First-principles data

Compound & Symmetry & Theory & Resistivity at 300 K of a square wire 8 nm wide in r2SCAN [μΩ cm] \\
\hline
orthorhombic B$_{2}$Ru & - & r2SCAN & 40.6 \\
La$_{3}$Pd$_{5}$ & Cmcm, orthorhombic & r2SCAN & 94.8 \\
BiSc$_{2}$Se & R$\bar{3}$m, rhombohedral & r2SCAN & 57.8 \\
SY$_{2}$Zn & Cmcm, orthorhombic & r2SCAN & 63.9 \\
N$_{4}$Y$_{3}$Zr & C2/m, monoclinic & r2SCAN & 39.7 \\
Ti5ON4 & I4/m & r2SCAN & 22.6 \\
1T-PtTe$_{2}$ & - & r2SCAN & 60.5 \\
Li$_{2}$Pt$_{2}$Th & R$\bar{3}$m, rhombohedral & r2SCAN & 26.7 \\
AlB$_{8}$Hf$_{3}$ & P6/mmm, hexagonal & r2SCAN & 29.6 \\
AlCa$_{2}$Cu$_{3}$Ge$_{4}$ & C222, orthorhombic & r2SCAN & 35.7 \\
Al$_{9}$Ni$_{4}$Y$_{11}$ & Cmmm, orthorhombic & r2SCAN & 34.1 \\
Ga$_{6}$La$_{2}$Sr & P6/mmm, hexagonal & r2SCAN & 107.2 \\